Compound & Symmetry & Method & Result \\
\hline
Ni$_2$PdP & I$\bar{4}$, No. 82 & the RPA on the bulk modulus (on r2SCAN's orbitals) & RPA bulk modulus 201 GPa \\
Sr$_4$GeBr$_4$ & C2/m, No. 12 & r²SCAN & B$_0$ 17 GPa \\